First-principles data

* Zr3Ru2OsB3 (space group Pmma, No. 51), (311) slab: r2SCAN meta-GGA surface formation energy 2.64 J/m²